Computed values

According to r2SCAN meta-GGA, the (110) surface of tetragonal NbW5Mo4 (space group P4/mmm) (t_film = 4.5 Å) has a density of states within about 0.2 eV of the Fermi level of 0.964 states/eV per atom.
According to r2SCAN+rVV10, sudovikovite (platinum diselenide) (remark: doubtful) has a density of states within about 0.4 eV of the Fermi level of 0.231 states/eV per atom.
According to r2SCAN meta-GGA, V_S^× (site 3 of 4) in monoclinic NbSnPt2S8 (space group C2/m) (24-atom supercell, elemental reference states) (remark: doubtful: it includes the strain energy of another functional's geometry) has a defect formation energy of 2.16 eV.
At the HSE06 hybrid DFT level, the (10-10) surface of hexagonal RhZn2Al6 (space group P-62m) (t_film = 18.4 Å) (remark: doubtful: it includes the strain energy of another functional's geometry) shows a surface energy of 0.87 J/m2.
According to GGA-PBEsol, the (11-20) surface of rhombohedral Ag6InAl (space group R-3) (t_film = 3.8 Å) has a density of states within about 0.2 eV of the Fermi level of 0.409 states/eV per atom.
According to HSE12s, the (11-20) surface of trigonal Mg6Pd2Cu (space group P-3m1) (t_film = 9.1 Å) (remark: doubtful: it includes the strain energy of another functional's geometry) has a surface energy of 0.86 J/m2.
At the HSE06 hybrid DFT level, rhombohedral RbAgF2 (space group R-3m) shows a calculated widest gap near the Fermi level of 4.213 eV and a calculated gap between filled and empty levels of 4.213 eV.
At the HISS level, the (11-20) surface of InAlSbAs (space group P3m1) (4.3 Å film) shows a calculated band gap of 2.48 eV.
At the GGA-PBEsol level, P substituting for As in Sc4AsSe3 (space group I4/mmm) (1 in 4) shows a substitution energy of -0.42 eV.
According to MACE-MPA-0 (machine-learned potential), monoclinic La3AgO6 (space group P2/m) has a volume of 15.9 Å³/atom.
According to GGA-PBEsol, a neutral Pd-on-Ca antisite in Ca2Pd3AuSi4 (space group P-4m2) (30-atom cell) has a density of states within about 0.4 eV of the Fermi level of 0.447 states/eV per atom.
At the r2SCAN meta-GGA level, the (010) surface of monoclinic CdSiPAs (space group Cc) (t_film = 4.1 Å) shows an ionization energy of 5.72 eV.
At the r2SCAN meta-GGA level, Au substituting for Si in beta-MoSi2 (space group P6222) (1 in 18) (remark: doubtful) shows a substitution energy of 2.00 eV.
At the PET-OMat-S (machine-learned potential) level, monoclinic Ca3RhSn3 (space group C2/m) shows a lowest optical phonon at the zone centre (negative if imaginary) of 42.13 cm⁻¹.
At the HISS level, the (11-20) surface of hexagonal ZnMoN2 (space group P63/mmc) (t_film = 4.3 Å) shows an electron affinity of 3.95 eV.
According to r2SCAN+rVV10, Ga substituting for Ge (next to 3 S) in Ge5SSe3Te (space group R3m) (1 in 20) has a substitution energy of -0.31 eV.
At the r2SCAN+SOC level, the (100) surface of Ca3Ag2 (space group P4/mbm) (16.0 Å film) shows a work function of 2.89 eV.
At the HSE06 hybrid DFT level, tin-site vanadium (site 3 of 3) in monoclinic Bi2Sn3As6 (space group Cm) (1 in every 9 substituted) shows a density of states within about 0.4 eV of the Fermi level of 0.226 states/eV per atom, a spin polarisation near the Fermi level of 12.15 %, a net spin moment of the cell of 3.017 μB and a largest spin moment on one atom of 2.639 μB.
At the HSE06 hybrid DFT level, the (001) surface of tetragonal HgP2 (space group P43212) (t_film = 19.6 Å) shows an electron affinity of 3.17 eV.
At the BEEF-vdW level, cubic YLu3Ni16Cd4 (space group P-43m) shows a volume of 14.5 Å³/atom.
At the HSE06 hybrid DFT level, trigonal Y3SeS2 (space group P-3m1) shows a density of states within about 0.4 eV of the Fermi level of 0.419 states/eV per atom.
According to GGA-PBEsol, Ca_Pd^× (4-fold site) in tetragonal Ca2PtPd3Si4 (space group P-4m2) (40-atom host supercell) has a density of states within about 0.4 eV of the Fermi level of 0.427 states/eV per atom.
According to r2SCAN-L, Ru_Fe in hexagonal FePd3 (space group P63/mmc) (1 in every 6 substituted) has a density of states within about 0.4 eV of the Fermi level of 0.869 states/eV per atom, a spin polarisation near the Fermi level of -45.16 %, a net spin moment of the cell of 24.26 μB and a largest spin moment on one atom of 3.338 μB.
At the GGA-PBEsol level, monoclinic SrMgAg2Zn (space group C2) shows a lattice constant a of 6.021 Å, a lattice constant b of 12.27 Å, a lattice constant c of 4.180 Å, a density of 5.862 g/cm³, a mean distance to the nearest neighbour of 2.785 Å and a mean distance from Ag to its 5 nearest neighbours of 2.792 Å.
At the OFR2 level, the (10-10) surface of Zr6Ga2Al (space group P-62m) (19.5 Å film) shows a density of states within about 0.2 eV of the Fermi level of 1.351 states/eV per atom.
According to rMS-RPBEl, the (10-10) surface of hexagonal Ti6Ga2As (space group P-62m) (t_film = 18.1 Å) (remark: doubtful: it includes the strain energy of another functional's geometry) has a surface energy of 2.17 J/m2.
According to r2SCAN+D3(BJ)-ATM, Ti substituting for Sc in ScRh3C (space group Pm-3m) (1 in 8) (remark: doubtful) has a substitution energy of 1.46 eV.
At the r2SCAN+rVV10 level, triclinic Mo2O2ICl7 (space group P1) shows a mean electron mass of 1.44 m_e.
According to r2SCAN meta-GGA, the (11-20) surface of rhombohedral NiAgCu5 (space group R3m) (t_film = 3.9 Å) has a surface energy of 1.62 J/m2.
At the PBEsol+DMFT level, Heusler NbCo2Al (space group Fm-3m) shows a largest lasting moment of a d shell in the paramagnet of 0.567 μB and a largest instantaneous moment of a d shell of 1.709 μB.
At the HSE06 hybrid DFT level, Fe_Rh^× in tetragonal BaFeRhP2 (space group I-4m2) (25-atom host supercell) shows a density of states within about 0.4 eV of the Fermi level of 0.252 states/eV per atom.
According to r2SCAN meta-GGA, Zn_Cu (next to 8 Al, 1 Cu and 5 Ir) in tetragonal Ir2Ni3Cu3Al8 (space group P4mm) (1 in every 6 substituted) has a substitution energy of 0.65 eV.